As3B3GaP (space group Cm) / DFT (PBEsol) / transverse wave speed c_T in a polycrystalline solid: 4.407 km/s / elastic Debye temperature θ_D: 586.5 K
SrCa4CdS6 (space group C2/m) / DFT (PBEsol) / transverse wave speed c_T in a polycrystalline solid: 3.275 km/s / elastic Debye temperature θ_D: 383.0 K
Ba2SrZn3O6 (space group C2) / rigid-ion Morse (force field) / transverse wave speed c_T in a polycrystalline solid: 2.291 km/s / elastic Debye temperature θ_D: 300.9 K
Au2Hf2Pd3Pt (space group C222) / PET-OMAD-S (machine-learned potential) / transverse wave speed c_T in a polycrystalline solid: 2.196 km/s / elastic Debye temperature θ_D: 289.2 K
Y2Co2SiGe (space group Imma) / HSE12s / transverse wave speed c_T in a polycrystalline solid: 3.376 km/s / elastic Debye temperature θ_D: 425.7 K
NbGa (space group Cmcm) / HSE06 hybrid DFT / transverse wave speed c_T in a polycrystalline solid: 3.009 km/s / elastic Debye temperature θ_D: 394.4 K
Hg2MnZnS2Se2 (space group P1) / DFT (PBEsol) / transverse wave speed c_T in a polycrystalline solid: 1.625 km/s / elastic Debye temperature θ_D: 189.4 K
CGe2Si3Sn2 (space group Amm2) / HSE06 hybrid DFT / transverse wave speed c_T in a polycrystalline solid: 3.478 km/s / elastic Debye temperature θ_D: 412.8 K
O4SbSc (space group P2_1/c) / r2SCAN meta-GGA / transverse wave speed c_T in a polycrystalline solid: 4.389 km/s / elastic Debye temperature θ_D: 637.9 K
Al4GaP5 (space group R3m) / DFT (PBEsol) / transverse wave speed c_T in a polycrystalline solid: 4.166 km/s / elastic Debye temperature θ_D: 505.1 K
AsIr4Sb3Te4 (space group Cm) / MACE-MPA-0 (machine-learned potential) / transverse wave speed c_T in a polycrystalline solid: 2.512 km/s / elastic Debye temperature θ_D: 293.4 K
Al4As6GaIn (space group P3m1) / DFT (PBEsol) / transverse wave speed c_T in a polycrystalline solid: 2.879 km/s / elastic Debye temperature θ_D: 332.6 K
NiPtTe10 (space group C2/m) / PET-OMat-S (machine-learned potential) / transverse wave speed c_T in a polycrystalline solid: 1.521 km/s / elastic Debye temperature θ_D: 162.1 K
Nb3Pt4Ta5 (space group I4mm) / PET-OMat-S (machine-learned potential) / transverse wave speed c_T in a polycrystalline solid: 1.979 km/s / elastic Debye temperature θ_D: 255.7 K
Al3GaS2Se4 (space group Cm) / MACE-MPA-0 (machine-learned potential) / transverse wave speed c_T in a polycrystalline solid: 1.720 km/s / elastic Debye temperature θ_D: 189.2 K
AcBr2I (space group Cmcm) / DFT (PBEsol) / transverse wave speed c_T in a polycrystalline solid: 1.586 km/s / elastic Debye temperature θ_D: 164.3 K
Ba2O8Sn3 (space group C2/m) / HISS / transverse wave speed c_T in a polycrystalline solid: 2.642 km/s / elastic Debye temperature θ_D: 351.2 K
Fr2Na3I2Cl3 (space group Cm) / PET-MAD-S 1.6 (machine-learned potential) / transverse wave speed c_T in a polycrystalline solid: 1.162 km/s / elastic Debye temperature θ_D: 116.8 K
NbV3O10 (space group Pm) / rVV10 / transverse wave speed c_T in a polycrystalline solid: 3.320 km/s / elastic Debye temperature θ_D: 470.0 K
Cd3Cl3P (space group Pm) / HSE06 hybrid DFT / transverse wave speed c_T in a polycrystalline solid: 1.462 km/s / elastic Debye temperature θ_D: 154.3 K
AgCuO4V2 (space group P-6m2) / DFT (PBEsol) / transverse wave speed c_T in a polycrystalline solid: 2.639 km/s / elastic Debye temperature θ_D: 394.7 K
C6Si5Sn (space group P3m1) / GFN1-xTB (tight binding) / transverse wave speed c_T in a polycrystalline solid: 5.605 km/s / elastic Debye temperature θ_D: 818.1 K
B5InP6 (space group R3) / DFT (PBEsol) / transverse wave speed c_T in a polycrystalline solid: 5.411 km/s / elastic Debye temperature θ_D: 748.2 K
BiO4Sc (space group C2/c) / DFT (PBEsol) / transverse wave speed c_T in a polycrystalline solid: 2.661 km/s / elastic Debye temperature θ_D: 389.5 K